A Ga-on-As antisite defect in GaAs (lowest formation energy configuration for each q) was studied in r2SCAN, where its relaxation volume (charge -1, Fermi level at the valence band top) equals 4.4 Å³, its relaxation volume (charge -1, Fermi level at the conduction band bottom) equals -13.4 Å³, its slope of the formation energy with tensile biaxial strain in the (001) plane (charge -1, Fermi level at the valence band top) equals -23 meV/%, its slope of the formation energy with tensile strain under uniaxial stress along [110] (charge -1, Fermi level at the valence band top, minimum over orientations) equals -32 meV/% and its slope of the formation energy with tensile strain under uniaxial stress along [110] (charge -1, Fermi level at the valence band top, maximum over orientations) equals 9 meV/%.
Within r2SCAN, a Zn atom (bonded to 4 O; 2.89 Å from the defect) at an O vacancy with one H 4.2 Å away (charge -1; as H on metal; the missing O was bonded to 1 Ga and 3 Zn; the metals nearest to the vacant site are Zn at 1.4 Å, Zn at 1.4 Å, Zn at 1.6 Å, Zn at 3.4 Å and Zn at 3.4 Å) in amorphous 1:3:6 indium-gallium-zinc oxide (remark: such values missed their lab check; a learned potential made the glass; metals trap two of the electrons, and in HSE06 such forms are almost never as stable as charge +1; the sign means little, as η is near 1) is found to have a quadrupole coupling C_Q of ⁶⁷Zn of 35.5 MHz and a field-gradient asymmetry η of 0.94.
Os diffusion via vacancies in AlSc (No. 221) (Os_Sc + V_Sc start, lowest-energy pair with Os on the Al site, rich limits from the elemental phases or spontaneous vacancy formation, competing phases ignored) was studied in r2SCAN (remark: this method missed its lab check; diffusion in real samples may be far faster), where its activation energy of diffusion with equilibrium vacancies (Sc-rich) equals 2.42 eV and its activation energy of diffusion with equilibrium vacancies (Al-rich) equals 1.43 eV.
Within HSE06, an Al vacancy near the interface of pseudomorphic Al0.25Ga0.75N on GaN(0001) (6.1-Å depth in Al0.25Ga0.75N relative to interface 2, where Al0.25Ga0.75N meets the (000-1) N-face of GaN, 4 bonds to N) (remark: one site in one model; a metastable level; a broken-symmetry spin state; this method missed its lab check) is found to have a vertical level above valence band of GaN (charge +1 to 0) of 1.00 eV, a relaxation energy after the vertical transition (charge +1 to 0) of 0.36 eV, a vertical level above valence band of GaN (charge 0 to +1) of 0.29 eV, a relaxation energy after the vertical transition (charge 0 to +1) of 0.35 eV and a mass-weighted displacement ΔQ between the charge states (+1/0) of 1.5 amu^½ Å.
atomic O adsorbed on Rh(111) precovered with 1.9 (MeCp) per nm² (1.57 nm² cell) was studied in RPBE//rev-vdW-DF2 (remark: the same calculation in rev-vdW-DF2 missed its lab check on clean surfaces), where its formation energy (against H2O(g) and H2(g)) equals 0.57 eV.
Within r2SCAN-D4//ωB97X-D3(BJ), the gas-phase ligand exchange BBr3 + SiH2Cl2 → BHBr2 + SiHBrCl2 (remark: not checked against measurements) is found to have a reaction enthalpy at 298 K of -23.9 kJ/mol.
An In atom (bonded to 5 O at 2.11 to 2.21 Å) in amorphous InZnO_x (In/Zn = 5/1) (defect-free, melt-quenched sample 7) was studied in HSE06 on r2SCAN geometries (remark: such values missed their lab check, which had only other elements; a learned potential made the glass), where its quadrupole coupling C_Q of ¹¹⁵In equals -137 MHz.
the reactant complex of the gas-phase ligand exchange PtH(MeCp)(CH3)2 + AlH3 → PtH2(MeCp)(CH3) + AlH2(CH3) (spin singlet) was studied in PBE0-D3(BJ)//ωB97X-D3(BJ) (remark: not checked against measurements), where its enthalpy at 298 K relative to the separated reactants equals -65.5 kJ/mol.
The reaction Mg-O + HF → Mg-F + H-O of one molecule with one Mg-O bond in amorphous MgAl2O4 network (at one 1.96 Å bond picked for a low transition state, with the attacked Mg bonded to 5 O, and the leaving O to 2 Al and 1 Mg at angles of 109° and 133° to the bond, with the molecule beside it, before it reacts) was studied in r2SCAN+rVV10 (remark: a learned potential made the glass; other bonds change too), where its distance from the attacked Mg to the leaving O equals 1.98 Å, its distance from the attacked Mg to the molecule's F equals 3.50 Å, its distance from the molecule's F to the transferred H equals 1.03 Å and its distance from the leaving O to the transferred H equals 2.74 Å.
atomic F adsorbed on Ru/Si-terminated CsCl-type RuSi(110) precovered with 12.3 F per nm² (cell cross-section 0.97 nm^2) was studied in RPBE//rev-vdW-DF2 (remark: the same calculation in rev-vdW-DF2 missed its lab check on clean surfaces; the surface itself rearranges; the layer rearranges into a lower form than its reference; the layer has a lower arrangement that the search missed; may include a further rebuilding of the surface), where its adsorption energy (negative if bound) equals -3.56 eV.
Substitutional Nb on the Hf site next to substitutional Mg on the Hf site in monoclinic HfO2 (No. 14) (charge 0, spin 1/2, about C1 symmetry, nucleus: O with 2 Hf at 2.00 to 2.01 Å and 1 Mg at 2.11 Å, 2.72 Å from the atom with the most spin) was studied in PBEsol on HSE06 geometries (remark: this charge is never the stable one), where its isotropic ¹⁷O hyperfine coupling a equals -6.47 MHz, its axial ¹⁷O hyperfine coupling b (A∥ = a + 2b) equals -14.2 MHz, its quadrupole coupling eQVzz/h of ¹⁷O equals 1.58 MHz and its net spin on the atom (in its Voronoi cell) equals 0.091 electrons.
adsorbed BF + adsorbed H → adsorbed HF + adsorbed B over Pt(111) was studied in optB88-vdW//rev-vdW-DF2 (remark: not checked against measurements), where its reaction energy (each species adsorbed separately) equals 2.21 eV.
Substitutional Ru on the Al site in AlN (charge +2, spin 1/2, about Cs symmetry, nucleus: N with 3 Al at 1.95 to 1.96 Å and 1 Ru at 1.96 Å, 1.96 Å from the atom with the most spin) was studied in DD-PBE0 on HSE06 geometries, where its isotropic ¹⁴N hyperfine coupling a equals -0.01 MHz, its axial ¹⁴N hyperfine coupling b (A∥ = a + 2b) equals 4.01 MHz, its quadrupole coupling eQVzz/h of ¹⁴N equals 2.62 MHz and its net spin on the atom (in its Voronoi cell) equals 0.053 electrons.
Within r2SCAN on r2SCAN+rVV10 geometries, a C atom (bonded to 3 H and C; one of 4 alike) of intact adsorbed Zr(OEt)4 on (101) face of alpha-cristobalite SiO2 carrying 4.9 hydroxyls per square nanometre as single silanols (adsorbed at an areal density of 0.61/nm²) is found to have a Bader charge of C (ground state) of -0.03 e, a Bader charge of C (with the core hole, counting its charge) of -1.11 e, an adsorbate's gain of Bader electrons with the core hole (which overstates the charge transfer) of 0.04 and a range of the initial-state C 1s shifts over the like atoms (highest less lowest) of 0.21 eV.
Within rev-vdW-DF2, the dissociation of adsorbed CH3CH(CH3)OH into adsorbed CH3C(CH3)OH and H on the Ru(0001) surface precovered with 1.9 MeCp ligands per nm² (cell cross-section 1.59 nm^2) (remark: this method missed its lab check on clean surfaces' barriers; the clean surface's cell may differ in width) is found to have an energy of the transition state less that on the clean surface, both relative to the gas of 0.24 eV.
germanium dangling bond with two Ge neighbors and one O neighbor, near the interface between Ge(001) and SiO2 (0.6 Å into the Ge from interface 1, total charge +1, reaction: Ge-H → bare Ge + H in a nearby bond) was studied in HISS (remark: one path at one site in one model; a carrier stays in the bands, so the reacting atoms have another charge; not checked against measurements), where its forward barrier equals 2.14 eV, its reverse barrier equals 0.61 eV and its reaction energy (final less initial state) equals 1.53 eV.
amorphous In2O3 (defect-free) was studied in r2SCAN (remark: such values missed their lab check, which had only other elements; a learned potential made the glass), where its mean size of the quadrupole coupling C_Q of ¹¹⁵In (mean over 7 quenched samples) equals 196 MHz, its mean size of the quadrupole coupling C_Q of ¹¹⁵In (lowest of 7 quenched samples) equals 190 MHz, its mean size of the quadrupole coupling C_Q of ¹¹⁵In (highest of 7 quenched samples) equals 203 MHz and its scatter (1σ) of the mean size of the quadrupole coupling C_Q of ¹¹⁵In (over 7 quenched samples) equals 5 MHz.
Within LAK on r2SCAN geometries, an O atom (bonded to 1 In and 3 Zn; 3.79 Å from the defect) at an O vacancy with one H 2.9 Å away (charge -1; as H on metal; the missing O was bonded to 4 Zn; the metals nearest to the vacant site are Zn at 1.1 Å, Zn at 1.6 Å, Zn at 2.2 Å, Zn at 3.2 Å and Zn at 3.3 Å) in amorphous In-Ga-Zn oxide (In:Ga:Zn = 1:1:4) (remark: such values missed their lab check; a learned potential made the glass; metals trap two of the electrons, and in HSE06 such forms are almost never as stable as charge +1; includes a lasting rearrangement of the glass) is found to have a quadrupole coupling C_Q of ¹⁷O of -1.09 MHz.
Within r2SCAN-D4/SMD//B3LYP-D4, the aq. reaction producing SiCl(OH)2(SiH3) + SiH3Cl from Cl2 + Si(OH)2(SiH3)2 (pure water as a continuum only, non-dissociated solutes at 1 mol/L) (remark: checked against only a few measurements) is found to have a Gibbs energy of reaction at 25 °C of -390.3 kJ/mol.
Within r2SCAN with half a core hole, an O atom (of a hydroxyl; neighbours In at 2.19 Å (which has 6 O), In at 2.20 Å (6 O), In at 2.32 Å (5 O); H at 1.005 Å; 1.01 Å from the defect) at interstitial H (charge +1; as a hydroxyl; nearest metals Ga at 2.6 Å, Zn at 2.6 Å, In at 2.7 Å, In at 2.7 Å and In at 2.7 Å) in amorphous 2:3:1 indium-gallium-zinc oxide (1 eV smearing, energy calibration from the experimental ZnO peak position) (remark: not checked against measurements; a learned potential made the glass; the structure isn't a minimum in HSE06; includes a lasting rearrangement of the glass) is found to have a peak cross-section of the O K-edge absorption (1st of 2 peaks) of 0.59 Mb and a peak cross-section of the O K-edge absorption (2nd of 2 peaks) of 1.33 Mb.
gaseous HfO2 (name: hafnium dioxide) was studied in binary-encounter-Bethe (BEB) theory on G0W0 levels//ωB97X-D3(BJ) (remark: not checked against measurements), where its peak total electron-impact ionization cross section equals 9.31 Å² and its electron energy at the peak of the ionization cross section equals 78 eV.
Within HSE06, Ga on Sn's site in rutile SnO2 (P42/mnm) (net spin 2 μB at charge +1 and 1 μB at charge 0, in a metastable form at charge 0) (remark: the carrier changes its orbital on the way; from an extrapolated curve; such barriers missed their lab check, and real ones can be far lower) is found to have a classical capture barrier from the configuration-coordinate curves (electron capture at charge +1) of 0.24 eV, a Marcus capture barrier (electron capture at charge +1) of 0.29 eV, a classical capture barrier from the configuration-coordinate curves (hole capture at charge 0) of 0.14 eV and a Marcus capture barrier (hole capture at charge 0) of 0.14 eV.
Within ωB97X-D3(BJ), the product complex for the gas-phase ligand-exchange reaction VOCl3 + AlH(CH3)2 → VH(O)Cl2 + Al(CH3)2Cl (spin singlet) is found to have a V-Cl distance (bond that the reaction breaks) of 2.38 Å, a V-Cl Mayer bond order (bond that the reaction breaks) of 0.71, a Al-H distance (bond that the reaction breaks) of 3.40 Å, a Al-H Mayer bond order (bond that the reaction breaks) of 0.00, a V-H distance (bond that the reaction forms) of 1.57 Å and a V-H Mayer bond order (bond that the reaction forms) of 0.91.
the reaction Al(CH3)3* → Al(CH3)2* + CH3* on Mo(321) precovered with 3.0 (CH3)3CN per nm² (1.67 nm² cell) was studied in r2SCAN+rVV10//rev-vdW-DF2 (remark: the same calculation in rev-vdW-DF2 missed its lab check on clean surfaces' barriers; the layer has a lower arrangement that the search missed; the layer rearranges into a higher form than its reference, and a lower one may exist; the search may have missed a lower arrangement of the layer; the clean surface's cell may differ in width; the clean surface's value is doubtful), where its energy of the transition state less that on the clean surface, both relative to the gas equals 1.57 eV.
Within harmonic transition-state theory on r2SCAN+rVV10//rev-vdW-DF2, the reaction AlCl2I* → AlClI* + Cl* on Al-terminated Ni2Al3(10-11) (remark: the same calculation in rev-vdW-DF2 missed its lab check on barriers) is found to have a log10 of the forward rate constant in s⁻¹ (200 °C) of 8.2, a log10 of the forward rate constant in s⁻¹ (300 °C) of 9.1, a log10 of the forward rate constant in s⁻¹ (400 °C) of 9.7, a log10 of the backward rate constant in s⁻¹ (300 °C, per site at unit coverages) of 9.7 and a log10 of the reaction probability per collision from the gas (300 °C) of 0.0.
InMe3 adsorbed on hydroxylated monoclinic ZrO2(-111), with 2.3 terminal OH, 2.3 bridging OH and 2.3 H2O per nm² (coverage 0.75 per nm², intact) was studied in HSE06-D3//r2SCAN+rVV10 (remark: not checked against measurements; a bond of the surface opens), where its adsorption energy (negative if bound) equals -1.17 eV.
Within r2SCAN with HSE06 band edges, substitutional W on the Zn site in ZnMgO2 (No. 26) (ordered alloy, elemental reference states for all atomic chemical potentials) (remark: an unsure finite-size correction; not checked against measurements) is found to have a formation energy with Fermi level in mid gap of 0.58 eV and a most stable charge with Fermi level in mid gap of 3 e.
Substitutional Li on the Si site in TiSi (No. 62) was studied in r2SCAN (remark: not checked against measurements), where its solution energy (against bulk Li and bulk Si) equals 2.19 eV.
Within r2SCAN, C on Ga's site with added H near the interface of Al2O3 on GaN(0001) (1.3 Å into the GaN from interface 1, the Ga face, (0001), of GaN against Al2O3) (remark: one site in one model; not checked against measurements) is found to have a binding energy (positive if bound) relative to a free H atom (charge 0 before and after) of 3.97 eV, a binding energy (positive if bound) relative to a free H atom (charge -1 before and after) of 3.80 eV and a binding energy (positive if bound) relative to a free H atom (Fermi level at the CBM of GaN) of 3.97 eV.
the reaction Al(hfac)I2* → AlI2* + hfac* on Al/Cu-terminated θ-CuAl2(101) (hfac: hexafluoroacetylacetonate) was studied in harmonic transition-state theory on RPBE//rev-vdW-DF2 (remark: DFT didn't follow the whole path; the reactant is unbound in this method, so this means little), where its log10 of the forward rate constant in s⁻¹ (200 °C) equals 7.2, its log10 of the forward rate constant in s⁻¹ (300 °C) equals 8.3 and its log10 of the forward rate constant in s⁻¹ (400 °C) equals 9.0.
the wet-etch step in which aqueous HF2⁻ and NH4⁺ together break the Si-N bond of the SiCN model Si(CH3)(NH2)2-NHSiH3 (1 M pre-complexed etchant, +3 explicit H2O, associative route) was studied in LC-ωPBE-D3(BJ)/SMD//B3LYP-D4 (remark: this method missed its lab check), where its Gibbs energy of the third intermediate relative to the separated reactants (adduct, 25 °C) equals -31.7 kJ/mol, its Gibbs energy of the fourth transition state relative to the separated reactants (H transfer, 25 °C) equals -12.0 kJ/mol, its Gibbs energy of the fourth intermediate relative to the separated reactants (adduct, 25 °C) equals -12.0 kJ/mol, its Gibbs energy of the fifth transition state relative to the separated reactants (H transfer, 25 °C) equals 3.1 kJ/mol, its Gibbs energy of the fifth intermediate relative to the separated reactants (adduct, 25 °C) equals 0.8 kJ/mol and its Gibbs energy of the sixth transition state relative to the separated reactants (Si-N breaks, 25 °C) equals 6.3 kJ/mol.
Within RPBE//r2SCAN+rVV10, initially bare β-Si3N4(10-10), after adsorbing 3.0 H per nm² (1.32 nm² cell) (remark: a rebuilt layer, which a real surface needn't reach) is found to have a shift of the vacuum level from the unmodified surface (against the potential deep in the slab) of -0.70 eV.